DFT results

formula; symmetry; system; functional; calculated widest gap in the density of states around E_F [eV]; calculated energy of the lowest unoccupied state relative to the highest occupied state [eV]
CaCdHP; P6₃mc; neutral phosphorus-site vacancy (V_{P}), simulation box of 32 atoms; HSE; 1.249; 0.000
O₈P₂SrZr; P-1; selenium-on-oxygen substitution (Se_{O}) (site 7 of 8), 1/32 substitution; LC-ωPBE; 10.08; 10.08